compound & space group & system & theory & minimum waveguide pitch (two guides, λ = 1550 nm) [nm] \\
\hline
hexagonal CdSe & - & - & MPB, on r2SCAN+rVV10 with the gap of HSE06 & 1627 \\
Ca₂ZnN₂ & I4/mmm & - & MPB, on r2SCAN with the gap of HSE06 & 1565 \\
CdZnTeS & R3m & - & MPB, on r2SCAN+rVV10 with the gap of HSE06 & 1573 \\
GaAlAsP & R3m & - & MPB, on r2SCAN with the gap of HSE06 & 1250 \\
clinohedrite (CaZnSiO₄·H₂O) & - & - & MPB, on r2SCAN with the gap of HSE06 & 4615 \\
InTe & R3m & - & MPB, on r2SCAN with the gap of HSE06 & 1125 \\
cubic ZnSe & - & - & MPB, on r2SCAN with the gap of HSE06 & 1653 \\
Li₃VO₄ & Pmn2₁ & gap: own, wavelength: 1550, height: 310 & MPB, on r2SCAN & 2638 \\